PtK2Sb2 (Cmcm, #63); r²SCAN; E_form -0.55 eV/atom
alpha-CdP2O6; r2SCAN+rVV10; E_form -2.21 eV/atom
CuAuBr4 (P-1); r2SCAN+rVV10; E_form -0.27 eV/atom
CsTaB2O6 (C2/m); r²SCAN; E_form -2.74 eV/atom